Simulation summary

When the (113) face of VMo₇ [P4/mmm] is calculated with r2SCAN meta-GGA, the surface formation energy is 3.30 J m⁻². When NbVO₅ [P4/nmm] is calculated with r2SCAN meta-GGA, the V/N is 13.3 A^3/atom.